{"formula": "monoclinic CFe₂P₂Sc₂", "sg": "C2/m", "xc": "r²SCAN", "occupation n_3p per P atom": 3.7, "centre of gravity of the occupied P 3p states with respect to the Fermi energy [eV]": -4.95}
{"formula": "Cs2SeBr2F4", "sg": "I4/mmm", "xc": "r2SCAN+rVV10", "occupation n_5p per Cs atom": 6.0, "barycentre of the filled part of the Cs 5p band referenced to the valence band edge Ev [eV]": -7.05, "occupation n_4p per Se atom": 2.0, "barycentre of the filled part of the Se 4p band referenced to the valence band edge Ev [eV]": -6.33, "occupation n_4p per Br atom": 5.4, "barycentre of the filled part of the Br 4p band referenced to the valence band edge Ev [eV]": -1.71}
{"formula": "orthorhombic Cs₂F₆Th", "sg": "Immm", "xc": "r²SCAN", "occupation n_2p per F atom": 5.6, "barycentre of the filled part of the F 2p band referenced to the valence band edge Ev [eV]": -0.96}
{"formula": "tetragonal Ru₄ScSn₆", "sg": "I4̄2m", "xc": "r²SCAN", "occupation n_5p per Sn atom": 2.5, "centre of gravity of the occupied Sn 5p states with respect to the Fermi energy [eV]": -2.81}
{"formula": "triclinic C₂₄H₂₄N₂O₈", "sg": "P1̄", "xc": "r2SCAN+rVV10", "occupation n_2p per C atom": 2.7, "barycentre of the filled part of the C 2p band referenced to the valence band edge Ev [eV]": -5.15, "occupation n_1s per H atom": 0.6, "barycentre of the filled part of the H 1s band referenced to the valence band edge Ev [eV]": -5.88, "occupation n_2p per O atom": 4.6, "barycentre of the filled part of the O 2p band referenced to the valence band edge Ev [eV]": -3.44}
{"formula": "C15H13ClN2O2", "sg": "Cc", "xc": "r2SCAN+rVV10", "occupation n_2p per N atom": 3.3, "barycentre of the filled part of the N 2p band referenced to the valence band edge Ev [eV]": -5.46, "occupation n_3p per Cl atom": 5.1, "barycentre of the filled part of the Cl 3p band referenced to the valence band edge Ev [eV]": -3.81}
{"formula": "hexagonal Co₆P₄Ti", "sg": "P6̄m2", "xc": "r²SCAN", "occupation n_3d per Ti atom": 3.0, "centre of gravity of the occupied Ti 3d states with respect to the Fermi energy [eV]": -2.62, "occupation n_3d per Co atom": 7.9, "centre of gravity of the occupied Co 3d states with respect to the Fermi energy [eV]": -2.50, "occupation n_3p per P atom": 3.7, "centre of gravity of the occupied P 3p states with respect to the Fermi energy [eV]": -5.75}
{"formula": "orthorhombic IrLaMgZn₂", "sg": "Imm2", "xc": "r²SCAN", "occupation n_3d per Zn atom": 10, "centre of gravity of the occupied Zn 3d states with respect to the Fermi energy [eV]": -7.45}
{"formula": "orthorhombic PtRhTa₂", "sg": "Cmmm", "xc": "r²SCAN", "occupation n_5d per Ta atom": 4.0, "centre of gravity of the occupied Ta 5d states with respect to the Fermi energy [eV]": -2.65, "occupation n_4d per Rh atom": 8.2, "centre of gravity of the occupied Rh 4d states with respect to the Fermi energy [eV]": -3.00, "occupation n_5d per Pt atom": 8.8, "centre of gravity of the occupied Pt 5d states with respect to the Fermi energy [eV]": -4.46}
{"formula": "monoclinic CoGaSn", "sg": "C2/m", "xc": "r²SCAN", "occupation n_3d per Co atom": 8.0, "centre of gravity of the occupied Co 3d states with respect to the Fermi energy [eV]": -1.95, "occupation n_4s per Ga atom": 1.2, "centre of gravity of the occupied Ga 4s states with respect to the Fermi energy [eV]": -6.25, "occupation n_4p per Ga atom": 2.1, "centre of gravity of the occupied Ga 4p states with respect to the Fermi energy [eV]": -3.98}
{"formula": "rhombohedral Mg₂SeTe", "sg": "R3m", "xc": "r2SCAN+rVV10", "occupation n_5s per Te atom": 1.9, "barycentre of the filled part of the Te 5s band referenced to the valence band edge Ev [eV]": -10.03, "occupation n_5p per Te atom": 5.4, "barycentre of the filled part of the Te 5p band referenced to the valence band edge Ev [eV]": -1.51, "occupation n_4p per Se atom": 5.4, "barycentre of the filled part of the Se 4p band referenced to the valence band edge Ev [eV]": -2.22}
{"formula": "rhombohedral NiS₈Ti₄", "sg": "R3̄m", "xc": "r²SCAN", "occupation n_3d per Ni atom": 8.5, "centre of gravity of the occupied Ni 3d states with respect to the Fermi energy [eV]": -2.88, "occupation n_3d per Ti atom": 2.7, "centre of gravity of the occupied Ti 3d states with respect to the Fermi energy [eV]": -3.50, "occupation n_3p per S atom": 4.6, "centre of gravity of the occupied S 3p states with respect to the Fermi energy [eV]": -3.73}
{"formula": "monoclinic Cl₇STa₃", "sg": "Cm", "xc": "r2SCAN+rVV10", "occupation n_5d per Ta atom": 3.7, "barycentre of the filled part of the Ta 5d band referenced to the valence band edge Ev [eV]": -2.99, "occupation n_3p per S atom": 4.3, "barycentre of the filled part of the S 3p band referenced to the valence band edge Ev [eV]": -3.35, "occupation n_3p per Cl atom": 5.3, "barycentre of the filled part of the Cl 3p band referenced to the valence band edge Ev [eV]": -4.62}
{"formula": "orthorhombic B₂MoTi", "sg": "Pmc2₁", "xc": "r²SCAN", "occupation n_3d per Ti atom": 2.8, "centre of gravity of the occupied Ti 3d states with respect to the Fermi energy [eV]": -2.58, "occupation n_4d per Mo atom": 5.2, "centre of gravity of the occupied Mo 4d states with respect to the Fermi energy [eV]": -3.14, "occupation n_2p per B atom": 2.5, "centre of gravity of the occupied B 2p states with respect to the Fermi energy [eV]": -4.43}
{"formula": "rhombohedral Ga₃STe₄Y₈", "sg": "R3̄m", "xc": "r2SCAN+rVV10", "occupation n_4d per Y atom": 2.0, "centre of gravity of the occupied Y 4d states with respect to the Fermi energy [eV]": -2.50, "occupation n_4s per Ga atom": 1.2, "centre of gravity of the occupied Ga 4s states with respect to the Fermi energy [eV]": -5.94, "occupation n_4p per Ga atom": 2.5, "centre of gravity of the occupied Ga 4p states with respect to the Fermi energy [eV]": -1.07}
{"formula": "Y2Ni4PdGa3", "sg": "P-4m2", "xc": "r²SCAN", "occupation n_4d per Y atom": 2.1, "centre of gravity of the occupied Y 4d states with respect to the Fermi energy [eV]": -2.60, "occupation n_3d per Ni atom": 8.9, "centre of gravity of the occupied Ni 3d states with respect to the Fermi energy [eV]": -1.91, "occupation n_4d per Pd atom": 9.3, "centre of gravity of the occupied Pd 4d states with respect to the Fermi energy [eV]": -3.50}
{"formula": "orthorhombic MoSiZr", "sg": "Pnma", "xc": "r²SCAN", "occupation n_4d per Zr atom": 3.1, "centre of gravity of the occupied Zr 4d states with respect to the Fermi energy [eV]": -2.40, "occupation n_4d per Mo atom": 5.3, "centre of gravity of the occupied Mo 4d states with respect to the Fermi energy [eV]": -2.62, "occupation n_3p per Si atom": 2.9, "centre of gravity of the occupied Si 3p states with respect to the Fermi energy [eV]": -3.48}
{"formula": "monoclinic Cl₄KTl₂", "sg": "C2/m", "xc": "r2SCAN+rVV10", "occupation n_3p per K atom": 6.0, "barycentre of the filled part of the K 3p band referenced to the valence band edge Ev [eV]": -11.92, "occupation n_6s per Tl atom": 1.7, "barycentre of the filled part of the Tl 6s band referenced to the valence band edge Ev [eV]": -3.69, "occupation n_6p per Tl atom": 0.9, "occupation n_3p per Cl atom": 5.5}
{"formula": "triclinic C₃₂H₂₀Cl₄F₆N₄NiS₂", "sg": "P1̄", "xc": "r2SCAN+rVV10", "occupation n_2p per C atom": 2.7, "barycentre of the filled part of the C 2p band referenced to the valence band edge Ev [eV]": -5.19, "occupation n_3p per S atom": 3.3, "barycentre of the filled part of the S 3p band referenced to the valence band edge Ev [eV]": -5.93, "occupation n_3p per Cl atom": 5.1, "barycentre of the filled part of the Cl 3p band referenced to the valence band edge Ev [eV]": -3.10}
{"formula": "Y2Pt2S7", "sg": "Fd-3m", "xc": "r²SCAN", "occupation n_4d per Y atom": 1.7, "occupation n_5d per Pt atom": 8.2, "barycentre of the filled part of the Pt 5d band referenced to the valence band edge Ev [eV]": -3.95, "occupation n_3p per S atom": 4.6, "barycentre of the filled part of the S 3p band referenced to the valence band edge Ev [eV]": -2.86}
{"formula": "Sr8AuGa2", "sg": "C2/m", "xc": "r²SCAN", "occupation n_5d per Au atom": 9.9, "centre of gravity of the occupied Au 5d states with respect to the Fermi energy [eV]": -4.34, "occupation n_4s per Ga atom": 1.7, "centre of gravity of the occupied Ga 4s states with respect to the Fermi energy [eV]": -5.52, "occupation n_4p per Ga atom": 3.7, "centre of gravity of the occupied Ga 4p states with respect to the Fermi energy [eV]": -0.85}
{"formula": "C8H8CuN6O4", "sg": "P21/c", "xc": "r2SCAN+rVV10", "occupation n_2p per N atom": 3.5, "barycentre of the filled part of the N 2p band referenced to the valence band edge Ev [eV]": -5.48, "occupation n_1s per H atom": 0.6, "barycentre of the filled part of the H 1s band referenced to the valence band edge Ev [eV]": -7.04}
{"formula": "tetragonal Fe₄Si₆Sr", "sg": "I4̄2m", "xc": "r²SCAN", "occupation n_3d per Fe atom": 7.0, "centre of gravity of the occupied Fe 3d states with respect to the Fermi energy [eV]": -2.06, "occupation n_3p per Si atom": 2.8, "centre of gravity of the occupied Si 3p states with respect to the Fermi energy [eV]": -3.46}
{"formula": "tetragonal C₂CsCu", "sg": "P4₂/mmc", "xc": "r²SCAN", "occupation n_5p per Cs atom": 6.0, "barycentre of the filled part of the Cs 5p band referenced to the valence band edge Ev [eV]": -7.93, "occupation n_3d per Cu atom": 9.6, "barycentre of the filled part of the Cu 3d band referenced to the valence band edge Ev [eV]": -1.39, "occupation n_2p per C atom": 3.3, "barycentre of the filled part of the C 2p band referenced to the valence band edge Ev [eV]": -2.81}